Si incorporated on the O sublattice (SiO) in β-Ga<sub>2</sub>O<sub>3</sub> in #12 (3-coordinated O site next to two Ga_tet, uncharged, Si off-site in the optimized geometry) was studied in HSE06, where its distance r(Si–O) to the nearest O (counting atoms neighbouring Si or its initial position) equals 1.78 Å, its stretching constant k(Si–O) for the nearest O among atoms neighboring Si or its starting site equals 11.8 eV/Å², its Si–Ga distance for the 3 nearest Ga atoms among the neighbors of Si and of its initial site equals 2.22 Å and its Si–Ga stretching force constant for the 3 nearest Ga atoms among the neighbors of Si and of its initial site equals 14.7 eV/Å².